{"compound": "CsPb2AlCl8", "space_group": "P-1", "method": "r2SCAN+rVV10", "atomic volume [Å³ per atom]": 28.6}
{"compound": "Ti₃Nb₂Ga₂", "space_group": "R3̄m", "method": "DFT (r2SCAN)", "atomic volume [Å³ per atom]": 16.6}
{"compound": "NaRuH₂Cl₈", "space_group": "C2/m", "method": "r2SCAN+rVV10", "atomic volume [Å³ per atom]": 22.4}
{"compound": "Ti₂Ni₂GaBi", "space_group": "I4̄2d", "method": "DFT (r2SCAN)", "atomic volume [Å³ per atom]": 16.7}